Calculations on gallium in the (001) face of silicon at −1 percent strain with the arsenic chemical potential set to Δμ = 0 eV with r2SCAN yield a clearing potential of -0.987 eV, a mean surface stress of 1.87 N/m, a distance to a phase boundary of 0.99 eV and a segregation energy of -0.411 eV.